Computed values

alpha-aluminum(III) oxide, C–vacancy complex ($\mathrm{C_{Al}}$–$\mathrm{V_{Al}}$), charge +1, spin 3/2, about C1 symmetry, nucleus: O with 3 Al at 1.87 to 1.94 Å, 5.13 Å from the atom with the most spin, mean of 2 alike by HSE06 (remark: a state with opposed spins is lower; the ground state is unsure) => p-orbital spin population in the atom's PAW sphere 0.637 electrons
low quartz (silicon(IV) oxide), P–vacancy complex ($\mathrm{P_{Si}}$–$\mathrm{V_{Si}}$), charge 0, spin 1/2, about C1 symmetry, nucleus: O with 1 O at 1.33 Å and 1 Si at 1.69 Å, part of the defect, 1.33 Å from the atom with the most spin by HSE06 => p-orbital spin population in the atom's PAW sphere 0.206 electrons
β-Si3N4 (P63/m), vacancy of Si, charge -3, spin 1/2, about Cs symmetry, nucleus: N with 2 Si at 1.62 Å, 3.04 Å from the atom with the most spin, mean of 2 alike by HSE06 => p-orbital spin population in the atom's PAW sphere 0.014 electrons
monoclinic HfO2 (P21/c), P on O's site, charge +2, spin 1/2, on the O site with 3 Hf at a mean 2.08 Å, about C1 symmetry, nucleus: O with 4 Hf at 2.12 to 2.28 Å, 2.77 Å from the atom with the most spin by HSE06 (remark: this charge is never the stable one) => p-orbital spin population in the atom's PAW sphere 0.026 electrons